DFT results

amorphous oxide of In and Ga in the atomic ratio 2:1, O atom (bonded to 2 In and 1 Ga; 2.49 Å from the defect) at interstitial H (charge +1; as a hydroxyl; nearest metals Ga at 2.4 Å, In at 2.7 Å, Ga at 2.8 Å, Ga at 3.0 Å and In at 3.2 Å) by DFT (r2SCAN) (remark: not checked against measurements; a learned potential made the glass; without the cell's charged background, about 0.2 eV higher per unit of positive charge; with the core hole its sign may differ) -> initial-state O 1s binding energy relative to the average for oxygen in the defect-free film 0.36 eV, O 1s binding energy shift without final-state effects, relative to the same atom in the absence of the defect 0.05 eV
amorphous InGaZnO_x (In/Ga/Zn molar ratio 2/2/1), O atom (bonded to 1 In and 2 Zn; 2.73 Å from the defect) at interstitial H (charge -1; as a hydroxyl; nearest metals Ga at 2.4 Å, Zn at 2.4 Å, Ga at 2.6 Å, In at 2.8 Å and Zn at 2.9 Å) by DFT (r2SCAN) (remark: not checked against measurements; a learned potential made the glass; it may ionize in a larger cell; metals trap two of the electrons, and in HSE06 such forms are almost never as stable as charge +1; without the cell's charged background, about 0.2 eV higher per unit of positive charge; with the core hole its sign may differ) -> initial-state O 1s binding energy relative to the average for oxygen in the defect-free film -0.56 eV, O 1s binding energy shift without final-state effects, relative to the same atom in the absence of the defect 0.06 eV
a-InGaZnO4 obtained at a quenching rate of 270 K ps⁻¹, O atom (bonded to 3 In and 1 Ga; 3.43 Å from the defect) at interstitial H (charge +1; as a hydroxyl; nearest metals Zn at 2.4 Å, Zn at 2.5 Å, Zn at 2.6 Å, Ga at 2.6 Å and In at 2.6 Å) by DFT (r2SCAN) (remark: not checked against measurements; a learned potential made the glass; without the cell's charged background, about 0.2 eV higher per unit of positive charge; with the core hole its sign may differ) -> initial-state O 1s binding energy relative to the average for oxygen in the defect-free film -0.31 eV, O 1s binding energy shift without final-state effects, relative to the same atom in the absence of the defect -0.01 eV
amorphous In2O3, O atom (bonded to 4 In; to 3 In without the defect; 2.47 Å from the defect) at interstitial H (charge -1; as H on metal; nearest metals In at 1.9 Å, In at 1.9 Å, In at 2.6 Å, In at 2.6 Å and In at 3.8 Å) by DFT (r2SCAN) (remark: not checked against measurements; a learned potential made the glass; usually not the lowest form at this charge; without the cell's charged background, about 0.2 eV higher per unit of positive charge; with the core hole its sign may differ) -> initial-state O 1s binding energy relative to the average for oxygen in the defect-free film -0.38 eV, O 1s binding energy shift without final-state effects, relative to the same atom in the absence of the defect -0.13 eV
amorphous In-Ga-Zn oxide (In:Ga:Zn = 3:2:1), O atom (bonded to 2 In, 1 Ga and 1 Zn; 3.26 Å from the defect) at an O vacancy holding one H (charge +1; as H on metal; the missing O was bonded to 3 In and 1 Ga; nearest metals Ga at 2.1 Å, In at 2.2 Å, In at 2.3 Å, In at 2.6 Å and Zn at 3.6 Å) by DFT (r2SCAN) (remark: not checked against measurements; a learned potential made the glass; without the cell's charged background, about 0.2 eV higher per unit of positive charge; with the core hole its sign may differ) -> initial-state O 1s binding energy relative to the average for oxygen in the defect-free film 0.13 eV, O 1s binding energy shift without final-state effects, relative to the same atom in the absence of the defect -0.03 eV
amorphous Ga2O3, O atom (bonded to 4 Ga; 2.41 Å from the defect) at interstitial H (charge +1; as a hydroxyl; nearest metals Ga at 2.3 Å, Ga at 2.4 Å, Ga at 2.5 Å, Ga at 2.7 Å and Ga at 3.1 Å) by DFT (r2SCAN) (remark: not checked against measurements; a learned potential made the glass; without the cell's charged background, about 0.2 eV higher per unit of positive charge; with the core hole its sign may differ) -> initial-state O 1s binding energy relative to the average for oxygen in the defect-free film 0.55 eV, O 1s binding energy shift without final-state effects, relative to the same atom in the absence of the defect 0.25 eV
amorphous In-Ga-Zn oxide (In:Ga:Zn = 2:1:3), O atom (bonded to 2 In, 1 Ga and 1 Zn; 3.03 Å from the defect) at interstitial H (charge -1; as H on metal; nearest metals In at 1.8 Å, In at 2.5 Å, In at 2.9 Å, In at 3.2 Å and Zn at 3.3 Å) by DFT (r2SCAN) (remark: not checked against measurements; a learned potential made the glass; usually not the lowest form at this charge; without the cell's charged background, about 0.2 eV higher per unit of positive charge; with the core hole its sign may differ) -> initial-state O 1s binding energy relative to the average for oxygen in the defect-free film 0.25 eV, O 1s binding energy shift without final-state effects, relative to the same atom in the absence of the defect -0.23 eV
amorphous InGaZnO_x (In/Ga/Zn molar ratio 2/1/1), O atom (bonded to 3 In and 1 Ga; to 2 In and 1 Ga without the defect; 3.02 Å from the defect) at interstitial H (charge -1; as a hydroxyl; nearest metals In at 2.8 Å, In at 2.8 Å, In at 2.9 Å, In at 3.0 Å and In at 3.1 Å) by DFT (r2SCAN) (remark: not checked against measurements; a learned potential made the glass; it may ionize in a larger cell; metals trap two of the electrons, and in HSE06 such forms are almost never as stable as charge +1; includes a lasting rearrangement of the glass; without the cell's charged background, about 0.2 eV higher per unit of positive charge; with the core hole its sign may differ) -> initial-state O 1s binding energy relative to the average for oxygen in the defect-free film 0.28 eV, O 1s binding energy shift without final-state effects, relative to the same atom in the absence of the defect 0.27 eV
amorphous InGaZnO_x (In/Ga/Zn molar ratio 1/3/2), O atom (bonded to 2 Ga and 1 Zn; 2.78 Å from the defect) at an O vacancy holding one H (charge +1; as H on metal; the missing O was bonded to 2 Ga and 1 Zn; nearest metals Ga at 2.0 Å, Ga at 2.0 Å, Zn at 2.9 Å, Ga at 3.2 Å and Ga at 3.3 Å) by DFT (r2SCAN) (remark: not checked against measurements; a learned potential made the glass; without the cell's charged background, about 0.2 eV higher per unit of positive charge; with the core hole its sign may differ) -> initial-state O 1s binding energy relative to the average for oxygen in the defect-free film 0.22 eV, O 1s binding energy shift without final-state effects, relative to the same atom in the absence of the defect 0.16 eV
amorphous oxide of In and Zn in the atomic ratio 5:1, O atom (bonded to 3 In and 1 Zn; 3.17 Å from the defect) at an O vacancy holding one H (charge +1; as H on metal; the missing O was bonded to 3 In; nearest metals In at 2.1 Å, In at 2.3 Å, In at 2.5 Å, In at 3.1 Å and In at 3.2 Å) by DFT (r2SCAN) (remark: not checked against measurements; a learned potential made the glass; without the cell's charged background, about 0.2 eV higher per unit of positive charge; with the core hole its sign may differ) -> initial-state O 1s binding energy relative to the average for oxygen in the defect-free film -0.10 eV, O 1s binding energy shift without final-state effects, relative to the same atom in the absence of the defect 0.16 eV
amorphous InGaZnO_x (In/Ga/Zn molar ratio 5/1/6), O atom (bonded to 2 In, 1 Ga and 1 Zn; 3.85 Å from the defect) at interstitial H (charge -1; as a hydroxyl; nearest metals Zn at 2.1 Å, In at 2.4 Å, Zn at 2.5 Å, Zn at 2.6 Å and Zn at 2.9 Å) by DFT (r2SCAN) (remark: not checked against measurements; a learned potential made the glass; the structure isn't a minimum in HSE06; it may ionize in a larger cell; metals trap two of the electrons, and in HSE06 such forms are almost never as stable as charge +1; includes a lasting rearrangement of the glass; without the cell's charged background, about 0.2 eV higher per unit of positive charge; with the core hole its sign may differ) -> initial-state O 1s binding energy relative to the average for oxygen in the defect-free film 0.01 eV, O 1s binding energy shift without final-state effects, relative to the same atom in the absence of the defect -0.08 eV
amorphous oxide of In and Ga in the atomic ratio 1:2, O atom (bonded to 3 Ga; 2.56 Å from the defect) at interstitial H (charge -1; as a hydroxyl; nearest metals Ga at 2.3 Å, Ga at 2.5 Å, In at 2.7 Å, Ga at 2.9 Å and In at 3.1 Å) by DFT (r2SCAN) (remark: not checked against measurements; a learned potential made the glass; metals trap two of the electrons, and in HSE06 such forms are almost never as stable as charge +1; without the cell's charged background, about 0.2 eV higher per unit of positive charge; with the core hole its sign may differ) -> initial-state O 1s binding energy relative to the average for oxygen in the defect-free film -0.62 eV, O 1s binding energy shift without final-state effects, relative to the same atom in the absence of the defect 0.16 eV
amorphous In-Ga-Zn oxide (In:Ga:Zn = 3:1:1), O atom (bonded to 1 In, 1 Ga and 2 Zn; 3.59 Å from the defect) at an O vacancy (charge +2; the missing O was bonded to 2 In and 1 Zn; nearest metals In at 2.6 Å, In at 2.6 Å, Zn at 2.9 Å, Ga at 3.1 Å and In at 3.5 Å) by DFT (r2SCAN) (remark: not checked against measurements; a learned potential made the glass; includes a lasting rearrangement of the glass; without the cell's charged background, about 0.2 eV higher per unit of positive charge; with the core hole its sign may differ) -> initial-state O 1s binding energy relative to the average for oxygen in the defect-free film 0.76 eV, O 1s binding energy shift without final-state effects, relative to the same atom in the absence of the defect 0.29 eV
amorphous InGaZnO_x (In/Ga/Zn molar ratio 1/2/1), O atom (bonded to 2 Ga and 1 Zn; 2.84 Å from the defect) at an O vacancy holding two H (charge +2; as one H on metal and a hydroxyl; the missing O was bonded to 1 In, 2 Ga and 1 Zn; nearest metals Zn at 1.8 Å, In at 2.0 Å, Ga at 2.4 Å, Ga at 2.8 Å and Ga at 3.2 Å) by DFT (r2SCAN) (remark: not checked against measurements; a learned potential made the glass; includes a lasting rearrangement of the glass; without the cell's charged background, about 0.2 eV higher per unit of positive charge; with the core hole its sign may differ) -> initial-state O 1s binding energy relative to the average for oxygen in the defect-free film 0.38 eV, O 1s binding energy shift without final-state effects, relative to the same atom in the absence of the defect 0.30 eV
amorphous oxide of In and Ga in the atomic ratio 1:1, O atom (bonded to 1 In and 2 Ga; 3.19 Å from the defect) at an O vacancy holding one H (charge +1; as H on metal; the missing O was bonded to 2 In and 1 Ga; nearest metals In at 1.8 Å, In at 2.0 Å, Ga at 2.8 Å, In at 3.6 Å and Ga at 3.7 Å) by DFT (r2SCAN) (remark: not checked against measurements; a learned potential made the glass; includes a lasting rearrangement of the glass; without the cell's charged background, about 0.2 eV higher per unit of positive charge; with the core hole its sign may differ) -> initial-state O 1s binding energy relative to the average for oxygen in the defect-free film 0.19 eV, O 1s binding energy shift without final-state effects, relative to the same atom in the absence of the defect 0.18 eV
amorphous In-Ga-Zn oxide (In:Ga:Zn = 4:1:1), O atom (bonded to 3 In and 1 Zn; 2.57 Å from the defect) at interstitial H (charge -1; as H on metal; nearest metals In at 1.8 Å, In at 2.0 Å, In at 2.9 Å, In at 3.0 Å and Ga at 3.0 Å) by DFT (r2SCAN) (remark: not checked against measurements; a learned potential made the glass; usually not the lowest form at this charge; without the cell's charged background, about 0.2 eV higher per unit of positive charge; with the core hole its sign may differ) -> initial-state O 1s binding energy relative to the average for oxygen in the defect-free film -0.15 eV, O 1s binding energy shift without final-state effects, relative to the same atom in the absence of the defect -0.08 eV
amorphous oxide of In and Zn in the atomic ratio 1:2, O atom (bonded to 1 In and 3 Zn; 2.85 Å from the defect) at an O vacancy holding two H (charge 0; as two H on metals; the missing O was bonded to 2 In and 2 Zn; nearest metals Zn at 1.9 Å, In at 2.1 Å, In at 2.2 Å, Zn at 3.0 Å and Zn at 3.3 Å) by DFT (r2SCAN) (remark: not checked against measurements; a learned potential made the glass; with the core hole its sign may differ) -> initial-state O 1s binding energy relative to the average for oxygen in the defect-free film -0.17 eV, O 1s binding energy shift without final-state effects, relative to the same atom in the absence of the defect 0.11 eV
amorphous oxide of In and Zn in the atomic ratio 1:1, O atom (bonded to 2 In and 1 Zn; 3.25 Å from the defect) at an O vacancy (charge 0; the missing O was bonded to 2 In and 1 Zn; nearest metals In at 1.7 Å, Zn at 2.0 Å, In at 2.2 Å, In at 3.1 Å and Zn at 3.8 Å) by DFT (r2SCAN) (remark: not checked against measurements; a learned potential made the glass; with the core hole its sign may differ) -> initial-state O 1s binding energy relative to the average for oxygen in the defect-free film -0.06 eV, O 1s binding energy shift without final-state effects, relative to the same atom in the absence of the defect -0.20 eV
amorphous InGaZnO_x (In/Ga/Zn molar ratio 1/1/4), O atom (bonded to 1 Ga and 2 Zn; to 1 In, 1 Ga and 2 Zn without the defect; 2.91 Å from the defect) at interstitial H (charge -1; as H on metal; nearest metals In at 1.8 Å, In at 2.0 Å, Zn at 3.0 Å, Zn at 3.0 Å and Zn at 3.2 Å) by DFT (r2SCAN) (remark: not checked against measurements; a learned potential made the glass; usually not the lowest form at this charge; includes a lasting rearrangement of the glass; without the cell's charged background, about 0.2 eV higher per unit of positive charge; with the core hole its sign may differ) -> initial-state O 1s binding energy relative to the average for oxygen in the defect-free film 0.32 eV, O 1s binding energy shift without final-state effects, relative to the same atom in the absence of the defect -0.07 eV
amorphous InGaZnO_x (In/Ga/Zn molar ratio 5/1/3), O atom (neighbours Zn at 1.95 Å (which has 4 O), Ga at 2.06 Å (5 O), In at 2.10 Å (5 O), In at 2.34 Å (6 O)), defect-free, quenched sample 4 by DFT (r2SCAN) (remark: not checked against measurements; a learned potential made the glass) -> initial-state O 1s binding energy relative to the average for oxygen in the defect-free film 0.16 eV
amorphous In-Ga-Zn oxide (In:Ga:Zn = 3:1:2), O atom (bonded to 2 In and 1 Zn; 2.10 Å from the defect) at interstitial H (charge +1; as a hydroxyl; nearest metals Zn at 2.2 Å, Ga at 2.5 Å, In at 2.6 Å, In at 2.9 Å and In at 2.9 Å) by DFT (r2SCAN) (remark: not checked against measurements; a learned potential made the glass; without the cell's charged background, about 0.2 eV higher per unit of positive charge; with the core hole its sign may differ) -> initial-state O 1s binding energy relative to the average for oxygen in the defect-free film -0.19 eV, O 1s binding energy shift without final-state effects, relative to the same atom in the absence of the defect 0.24 eV
amorphous InGaZnO_x (In/Ga/Zn molar ratio 10/1/1), O atom (bonded to 4 In; 3.84 Å from the defect) at interstitial H (charge -1; as a hydroxyl; nearest metals In at 2.6 Å, In at 2.6 Å, In at 2.8 Å, In at 2.9 Å and In at 3.0 Å) by DFT (r2SCAN) (remark: not checked against measurements; a learned potential made the glass; it may ionize in a larger cell; metals trap two of the electrons, and in HSE06 such forms are almost never as stable as charge +1; includes a lasting rearrangement of the glass; without the cell's charged background, about 0.2 eV higher per unit of positive charge; with the core hole its sign may differ) -> initial-state O 1s binding energy relative to the average for oxygen in the defect-free film 0.70 eV, O 1s binding energy shift without final-state effects, relative to the same atom in the absence of the defect 0.25 eV
orthorhombic Hf0.5Zr0.5O2 sandwiched between W(001) electrodes, model's only O atom bonded to one Hf and one Zr in the orthorhombic Hf0.5Zr0.5O2 in a stack by PBEsol on r2SCAN geometries (remark: atoms' shifts narrowly missed their lab check; one small model of the interface; the shift's zero is unsure by a few tenths of an eV) -> initial-state O 1s binding-energy shift (relative to the mean line 3 to 5.5 Å from the metal in the orthorhombic Hf0.5Zr0.5O2) -0.96 eV
amorphous Ga-Zn oxide (Ga:Zn = 1:1), O atom (bonded to 1 Ga and 3 Zn; 3.09 Å from the defect) at an O vacancy (charge 0; the missing O was bonded to 1 Ga and 3 Zn; nearest metals Zn at 1.5 Å, Ga at 1.7 Å, Zn at 1.8 Å, Zn at 2.5 Å and Ga at 3.3 Å) by DFT (r2SCAN) (remark: not checked against measurements; a learned potential made the glass; with the core hole its sign may differ) -> initial-state O 1s binding energy relative to the average for oxygen in the defect-free film 0.09 eV, O 1s binding energy shift without final-state effects, relative to the same atom in the absence of the defect 0.01 eV